Computed values

1. BiFeO4 (space group I41md): r2SCAN+U ab-plane effective electron mass 0.26 m_e, m_e*[001] 0.21 m_e
2. CaLaPuO6 (space group P-31c): DFT (r2SCAN) ab-plane effective electron mass 47 m_e
3. beta-ZnP2O6: DFT (r2SCAN) b-axis electron effective mass 0.51 m_e, a-axis electron effective mass 0.51 m_e, m_e*[001] 0.54 m_e
4. Na2UNpN4 (space group P2/m): DFT (r2SCAN) b-axis electron effective mass 0.71 m_e
5. Sm3WO6(BO3) (space group P63): DFT (r2SCAN) ab-plane effective electron mass 4.6 m_e, m_e*[001] 1.8 m_e
6. RbSnF3 (space group Pmmn): r2SCAN+rVV10 a-axis electron effective mass 0.51 m_e, b-axis electron effective mass 0.67 m_e, m_e*[001] 20 m_e
7. K2PuSbTe4 (space group P2/m): r2SCAN+rVV10 b-axis electron effective mass 6.2 m_e, effective electron mass at 2° to the a direction 6.5 m_e, electron effective mass at 2° from the normal to the ab plane 48 m_e
8. Na2BaMnF6 (space group R3): r2SCAN+U ab-plane effective electron mass 0.58 m_e, m_e*[001] 0.52 m_e